{"compound": "Tl₂UTe₂O₈", "space_group": "P1̄", "method": "r²SCAN", "hole mass 4° off [11̄1̄] [m_e]": 2.4, "hole mass 14° off [011̄] [m_e]": 2.7, "hole effective mass at 22 degrees from the direction perpendicular to the bc plane [m_e]": 8.8}
{"compound": "GaNpCl₄", "space_group": "R3̄m", "method": "r2SCAN+rVV10", "m_n* parallel to the (001) plane [m_e]": 12}